DFT results

Q: What does PBEsol give for BeMgO4Zn2 [I-42m, no. 121]?
A: The bulk modulus is 153 GPa.

Task: estimate the revTPSS result for Ge2NbW2 [P4/mbm, no. 127] (in the unit cell of Hf2NbGe2).
Answer: density of states within about 0.2 eV of the Fermi level 0.870 states/eV per atom

Q: What does rVV10 give for Mg2SnTe4 [I-42m, no. 121]?
A: The volume is 36.4 Å³/atom.

Q: What does HSE06 give for In3B2SbAs4 [Imm2] (-3.6% uniaxial strain along [100])?
A: The calculated band gap is 0.00 eV.